Formula; Symmetry; System; Method; Result
Nb7Ge; I4/mmm; -3% strain applied along the [110] axis; r²SCAN; "density of electronic states g(E) within roughly 0.2 eV on either side of the Fermi level 1.106 states/eV per atom; energy relative to the unstrained structure 5.190 meV/atom; uniaxial tensile stress (negative in compression) -2.786 GPa"
A15 Nb3Si; Pm-3n; -2.25% biaxial strain in the (001) plane; r²SCAN; "density of electronic states g(E) within roughly 0.2 eV on either side of the Fermi level 1.004 states/eV per atom; mean biaxial stress (tension positive) -8.150 GPa"